Computed values

crystal  space group  case  theory  remark  result
gaseous Ir(O2CH)2  -  name: bis(formato)iridium  ωB97M-V//ωB97X-D3(BJ)  -  change in the cation's energy on relaxing from the neutral's geometry -0.10 eV
gas-phase dissociative ionization e⁻ + GeCl3(NHMe) → GeCl3⁺ + NHMe + 2 e⁻  -  -  B2GP-PLYP-D3(BJ)//ωB97X-D3(BJ)  not checked against measurements  thermochemical threshold energy at 0 K 11.82 eV
SiH2Cl adsorbed on Si-terminated NbSi2(10-12) precovered with 5.2 I per nm²  -  simulation cell of 1.53 nm² in the surface plane  rev-vdW-DF2  -  net Bader charge on the adsorbate -0.08 e; work function change on adsorption 0.17 eV; highest harmonic wavenumber of the adsorbate 2151 cm-1
amorphous Zn2SiO4  -  reaction Zn-O + H2O → Zn-OH + H-O of one molecule with one Zn-O bond, at one 1.88 Å bond picked for a low transition state, with the attacked Zn bonded to 5 O, and the leaving O to 1 Si and 1 Zn at an angle of 145° to the bond  PBE0-D3(BJ) on r²SCAN+rVV10 geometries  the same calculation in r2SCAN+rVV10 missed its lab check on reaction energies; a learned potential made the glass; other bonds change too; the search is unsure in glasses with a metal; the molecule falls apart with no barrier; includes a lasting rearrangement of the glass; includes a settling of the glass itself  reaction energy (from the free gas and the empty glass, negative if favourable) -1.08 eV
YNi4P2  P4_2/mnm  relaxed using the r2SCAN functional  LAK  -  mean Fermi velocity 2.45 ×10⁵ m/s
surface decomposition of CH3CHCH* to CH3CHC* + H* on the Al termination of Al3Ti(110)  -  -  harmonic transition-state theory on optB88-vdW//rev-vdW-DF2  the same calculation in rev-vdW-DF2 missed its lab check on barriers  log10 of the forward rate constant in s⁻¹ (200 °C) 10.1; log10 of the forward rate constant in s⁻¹ (300 °C) 10.6; log10 of the forward rate constant in s⁻¹ (400 °C) 11.0; log10 of the backward rate constant in s⁻¹ (300 °C, per site at unit coverages) 10.3
Ga-Zn-O in the amorphous phase (Ga:Zn at. ratio 5:1)  -  Ga atom (with a share of the trapped electrons; neighbours O at 1.90, 1.92 and 1.93 Å; nearest metal Ga at 2.45 Å; 1.87 Å from the defect) at an O vacancy (charge 0; the missing O was bonded to 3 Ga; nearest metals Ga at 1.5 Å, Ga at 1.9 Å, Ga at 2.5 Å, Ga at 3.1 Å and Ga at 3.5 Å)  r2SCAN  a learned potential made the glass  gain of s electrons in the atom's sphere (relative to the same atom without the defect) 0.12
Al3Y  P63/mmc  interstitial Al  PBEsol + transition-state theory with r²SCAN vibrations  the same calculation in r2SCAN missed its lab check on diffusion in compounds  log10 of the defect's own diffusion coefficient in cm²/s at 300 °C (in the basal plane) -2.5